Calculated properties

r2SCAN+rVV10 run on amorphous 69.9ZnO-7.5In₂O₃-14GeO₂-8.6SiO₂ (mol%) (remark: a learned potential made the glass) finished: mean Born effective charge of germanium = 3.33 e, mean Born effective charge of indium = 3.20 e, mean Born effective charge of oxygen = -1.97 e, mean Born effective charge of silicon = 3.19 e, mean Born effective charge of zinc = 2.12 e
r2SCAN+rVV10 run on amorphous 29.7Ga₂O₃·26.6In₂O₃·43.8ZnO (remark: a learned potential made the glass) finished: mean Born effective charge of gallium = 2.89 e, mean Born effective charge of indium = 3.20 e, mean Born effective charge of oxygen = -2.04 e, mean Born effective charge of zinc = 2.11 e
r2SCAN+rVV10 run on a-SiO₁.₅₀₅N₀.₃₃ (remark: a learned potential made the glass) finished: mean Born effective charge of nitrogen = -1.99 e, mean Born effective charge of oxygen = -1.70 e, mean Born effective charge of silicon = 3.21 e
r2SCAN+rVV10 run on a-Hf₀.₇La₀.₂₃Al₀.₀₇O₀.₈₆₈N₀.₆₅₅ (remark: a learned potential made the glass) finished: mean Born effective charge of aluminum = 2.81 e, mean Born effective charge of hafnium = 4.66 e, mean Born effective charge of lanthanum = 4.24 e, mean Born effective charge of nitrogen = -3.23 e, mean Born effective charge of oxygen = -2.67 e
r2SCAN+rVV10 run on amorphous 48SnO₂-37ZnO-15GeO₂ (mol%) (remark: a learned potential made the glass) finished: mean Born effective charge of germanium = 3.54 e, mean Born effective charge of oxygen = -2.03 e, mean Born effective charge of tin = 4.07 e, mean Born effective charge of zinc = 2.22 e
r2SCAN+rVV10 run on amorphous B53Si47 oxynitride with 50% N (remark: a learned potential made the glass) finished: mean Born effective charge of boron = 2.10 e, mean Born effective charge of nitrogen = -2.05 e, mean Born effective charge of oxygen = -1.77 e, mean Born effective charge of silicon = 3.28 e
r2SCAN+rVV10 run on amorphous 52.4Ga₂O₃-28.6ZnO-6.3In₂O₃-12.7SnO₂ (mol%) (remark: a learned potential made the glass) finished: mean Born effective charge of gallium = 2.93 e, mean Born effective charge of indium = 3.26 e, mean Born effective charge of oxygen = -2.00 e, mean Born effective charge of tin = 4.00 e, mean Born effective charge of zinc = 2.14 e
r2SCAN+rVV10 run on amorphous 58SiO₂-33ZnO-9SrO (mol%) (remark: a learned potential made the glass) finished: mean Born effective charge of oxygen = -1.70 e, mean Born effective charge of silicon = 3.14 e, mean Born effective charge of strontium = 2.47 e, mean Born effective charge of zinc = 1.98 e